According to GGA-PBEsol, Ba₂TeO (P4/mmm, #123) (remark: doubtful: the cell and its end members may not have kept one structure) has a ΔE_mix vs. Fm3̄m BaO and Fm3̄m BaTe of 532.9 meV/atom.